Formula; Symmetry; Case; Theory; Remark; Phonon MFP at 50% thermal conductivity accumulation [nm]
ZnInGaO4; R3m; Ta on In's site, ordered model, charge +2, no free-carrier scattering, 1e20 defects/cm³, 300 K, relaxation-time approximation; r2SCAN + T-matrix and Boltzmann transport; "this method missed its lab check on dopants that give free carriers; the defect's scattering is probably a little low; the real, disordered material conducts heat much less well"; 200